Computed values

crystal, symmetry, system, theory, remark, mean electron effective mass [m_e]
Na2PtC6N6, P-31m, +1% biaxial strain in the (0001) plane, mTASK, doubtful, 4.79
S12 W1 Y6, R-3, -0.8% (0001) biaxial strain, r²SCAN, -, 0.86
Sb3 Sc1 Se4 Te2, Cm, -3% uniaxial deformation along [010], r2SCAN+rVV10, -, 0.32
Ba2 Bi1 Li2 Sb1, P-6m2, -, r²SCAN, -, 0.37